First-principles data

amorphous Ag–Sb–Se (7 at.% Ag, 43 at.% Sb and 50 at.% Se)
functional: r2SCAN+rVV10
remark: a learned potential made the glass
density: 5.538 g cm⁻³
Young's modulus (Y): 22.1 GPa
⟨CN⟩: 2.90
mean nearest-neighbour bond distance: 2.697 Å
formation energy: -0.124 eV atom⁻¹